Simulation summary

We ran r²SCAN on B at a substitutional site complexed with In at a substitutional site in Si (spin magnetic moments of 1 and 0 μB in charge states -1 and -2, respectively) (remark: the pair isn't bound at some charges; this method missed its lab check) and found that its (−1/−2) CTL above the VBM is 0.46 eV and its (−1/−2) CTL below the CBM is 0.31 eV.